AMSET without the carriers' screening of phonons (r2SCAN's bands fitted to HSE06's, with spin-orbit coupling) run on Au3TaTe4 (P-43m), temperature: 300, bands: hse06, carriers: electrons, doping: 19 finished: Seebeck coefficient calculated with AMSET at 300 K and an electron concentration of 10¹⁹ cm⁻³ = -548 uV/K, AMSET-calculated power factor (PF) at 300 K, maximised over electron concentration = 27.6 μW/(cm K²), maximum n-type thermoelectric figure of merit at 300 K for an assumed κL = 0.64